With r2SCAN+rVV10, we obtain for rhombohedral CaPbTe2 in R-3m, rhombohedral a magnetic moment of 0.0 μB per atom. With r2SCAN+rVV10, we obtain for tetragonal BaCu2SiS4 in I-42m, tetragonal a magnetic moment of 0.0 μB per atom.